First-principles data

At the r2SCAN+rVV10 level, Ca2Ru2O7 (Fd-3m) shows a largest atomic moment of 1.36 μB, a magnetisation of 0.00 T and a lead of parallel spins over the best other order of -138 meV per magnetic atom.